When the reaction HfCl4* → HfCl3* + Cl* on Hf/N-terminated HfN(100) is calculated with harmonic transition-state theory on RPBE//rev-vdW-DF2 (remark: the program warned about an electronic state), the log10 k_f(200 °C) in s⁻¹ is 0.8, the log10 k_f(300 °C) in s⁻¹ is 3.0, the log10 k_f(400 °C) in s⁻¹ is 4.5, the log10 k_b (s⁻¹ per site, unit coverages) at 300 °C is 6.6 and the base-10 logarithm of the reactive sticking coefficient at 300 °C is 0.0. We ran harmonic transition-state theory on r²SCAN+rVV10//rev-vdW-DF2 on the reaction CH2NH2* → CHNH2* + H* on Co/Si-terminated CoSi2(110) (remark: the same calculation in rev-vdW-DF2 missed its lab check on barriers) and found that its log10 k_f(200 °C) in s⁻¹ is 3.3, its log10 k_f(300 °C) in s⁻¹ is 5.0, its log10 k_f(400 °C) in s⁻¹ is 6.2 and its log10 k_b (s⁻¹ per site, unit coverages) at 300 °C is 5.9. We ran harmonic transition-state theory on rev-vdW-DF2 on the elementary step CHCHC(O)CHC* + * → CCHC(O)CHC* + H* on Ru(0001) (remark: this method missed its lab check on barriers) and found that its log10 k_f(200 °C) in s⁻¹ is 11.2, its log10 k_f(300 °C) in s⁻¹ is 11.6, its log10 k_f(400 °C) in s⁻¹ is 11.9 and its log10 k_b (s⁻¹ per site, unit coverages) at 300 °C is 8.4. When the surface reaction TiI₄* + AlI₂* → AlI₃* + TiI₃* on the Al-terminated γ-TiAl(110) surface is calculated with harmonic transition-state theory on r²SCAN+rVV10//rev-vdW-DF2 (remark: the same calculation in rev-vdW-DF2 missed its lab check on barriers; the energy of spin polarization is rev-vdW-DF2's; an adsorbed state has a lower form, perhaps behind a barrier; the path may rise further; a lower minimum lies just before the saddle; only an estimate, as no saddle converged; the slab's lower magnetic state isn't used; a reactant or product has no intact minimum; further bonds break past the saddle), the log10 of the forward rate constant in site⁻¹ s⁻¹ at 200 °C and unit coverages is 11.9, the log10 of the forward rate constant in site⁻¹ s⁻¹ at 300 °C and unit coverages is 12.0 and the log10 of the forward rate constant in site⁻¹ s⁻¹ at 400 °C and unit coverages is 12.0. We ran harmonic transition-state theory on r²SCAN+rVV10//rev-vdW-DF2 on the surface reaction SiH₄_ads + F_ads → SiH₃_ads + HF_ads on Si-terminated tetragonal MoSi₂(112) (remark: the same calculation in rev-vdW-DF2 missed its lab check on barriers) and found that its log10 of the forward rate constant in site⁻¹ s⁻¹ at 200 °C and unit coverages is -9.2, its log10 of the forward rate constant in site⁻¹ s⁻¹ at 300 °C and unit coverages is -5.6, its log10 of the forward rate constant in site⁻¹ s⁻¹ at 400 °C and unit coverages is -3.1 and its log10 k_b (s⁻¹ per site, unit coverages) at 300 °C is 2.8. When the reaction Mo(CH2CHCH2)(Cp)* → Mo(Cp)* + CH2CHCH2* on Mo(111) is calculated with harmonic transition-state theory on rev-vdW-DF2 (remark: this method missed its lab check on barriers; the barrier may be too low, as DFT didn't follow the whole path), the log10 k_f(200 °C) in s⁻¹ is 10.5, the log10 k_f(300 °C) in s⁻¹ is 11.0, the log10 k_f(400 °C) in s⁻¹ is 11.3 and the log10 k_b (s⁻¹ per site, unit coverages) at 300 °C is 5.6. We ran harmonic transition-state theory on RPBE//rev-vdW-DF2 on Al(N(CH₃)₂)2Cl* decomposition to Al(N(CH₃)₂)Cl* and N(CH₃)₂* on the Al-terminated (100) surface of RuAl and found that its log10 k_f(200 °C) in s⁻¹ is 4.9, its log10 k_f(300 °C) in s⁻¹ is 6.4, its log10 k_f(400 °C) in s⁻¹ is 7.5, its log10 k_b (s⁻¹ per site, unit coverages) at 300 °C is 10.1 and its base-10 logarithm of the reactive sticking coefficient at 300 °C is -0.6. When the reaction Ni(acac)2* + H* → Ni(acac)* + Hacac* on Al/Ni-terminated NiAl(110) (Hacac: acetylacetone (enol), acac: acetylacetonate) is calculated with harmonic transition-state theory on optB88-vdW//rev-vdW-DF2 (remark: the same calculation in rev-vdW-DF2 missed its lab check on barriers; only an estimate, as no saddle converged), the log10 of the forward rate constant in site⁻¹ s⁻¹ at 200 °C and unit coverages is 2.4, the log10 of the forward rate constant in site⁻¹ s⁻¹ at 300 °C and unit coverages is 4.1, the log10 of the forward rate constant in site⁻¹ s⁻¹ at 400 °C and unit coverages is 5.4 and the log10 k_b (s⁻¹ per site, unit coverages) at 300 °C is 9.7. When *Ti(NH₂)F + *H → *Ti(NH₂) + *HF on the mixed N/Ti-terminated TiN(100) surface is calculated with harmonic transition-state theory on rev-vdW-DF2 (remark: this method missed its lab check on barriers; freeing the products takes more than this barrier; a much lower path may exist; a reactant or product has no intact minimum), the log10 of the forward rate constant in site⁻¹ s⁻¹ at 200 °C and unit coverages is -14.7, the log10 of the forward rate constant in site⁻¹ s⁻¹ at 300 °C and unit coverages is -9.8 and the log10 of the forward rate constant in site⁻¹ s⁻¹ at 400 °C and unit coverages is -6.4. When ligand transfer from Al(CH₃CH(CH₂)CH₃)3Cl* to TiCl₃* giving Al(CH₃CH(CH₂)CH₃)2Cl* and Ti(CH₃CH(CH₂)CH₃)Cl₃* on Al-terminated Al₃Ti(110) is calculated with harmonic transition-state theory on optB88-vdW//rev-vdW-DF2 (remark: the same calculation in rev-vdW-DF2 missed its lab check on barriers; only an estimate, as no saddle converged), the log10 of the forward rate constant in site⁻¹ s⁻¹ at 200 °C and unit coverages is 4.2, the log10 of the forward rate constant in site⁻¹ s⁻¹ at 300 °C and unit coverages is 5.5, the log10 of the forward rate constant in site⁻¹ s⁻¹ at 400 °C and unit coverages is 6.5 and the log10 k_b (s⁻¹ per site, unit coverages) at 300 °C is 2.9. When the breakup of surface-bound SiH₂ into surface-bound SiH and H fragments on (021)-oriented, Si-terminated C49 TiSi₂ (crystal axes chosen so that a < c < b) is calculated with harmonic transition-state theory on rev-vdW-DF2 (remark: this method missed its lab check on barriers), the log10 k_f(200 °C) in s⁻¹ is 11.7, the log10 k_f(300 °C) in s⁻¹ is 12.0, the log10 k_f(400 °C) in s⁻¹ is 12.2 and the log10 k_b (s⁻¹ per site, unit coverages) at 300 °C is 7.4. We ran harmonic transition-state theory on rev-vdW-DF2 on the elementary step C₂H₆* + * → C₂H₅* + H* on Ir(111) (remark: this method missed its lab check on barriers) and found that its log10 k_f(200 °C) in s⁻¹ is 7.2, its log10 k_f(300 °C) in s⁻¹ is 7.9, its log10 k_f(400 °C) in s⁻¹ is 8.5, its log10 k_b (s⁻¹ per site, unit coverages) at 300 °C is 7.1 and its base-10 logarithm of the reactive sticking coefficient at 300 °C is -4.0.